Calculated properties

formula, system, method, remark, result
non-crystalline GeSe, "reaction Ge-Ge + CH3OH → Ge-OCH3 + H-Ge of one molecule with one Ge-Ge bond, with the molecule sitting beside a chosen 2.72 Å Ge–Ge bond, before reaction, whose attacked Ge is bonded to 2 Se and 1 Ge and whose leaving Ge is bonded to 2 Se and 2 Ge at 114°, 115° and 127° to it", r2SCAN+rVV10, a learned potential made the glass, partial charge of the attacked germanium from Bader analysis 0.77 e; net atomic charge of the leaving Ge from Bader analysis 0.45 e; Bader effective charge of the O atom originating from the molecule -1.20 e; atoms-in-molecules (AIM) net charge of the transferred hydrogen 0.60 e
non-crystalline GeS2, "reaction Ge-S + H2 → Ge-H + H-S of one molecule with one Ge-S bond, local environment of one typical 2.22 Å bond before the molecule approaches: 4 S around the attacked Ge, 2 Ge around the departing S, with a 106° bond angle at the latter", r2SCAN+rVV10, a learned potential made the glass, partial charge of the attacked germanium from Bader analysis 1.41 e; net atomic charge of the leaving S from Bader analysis -0.70 e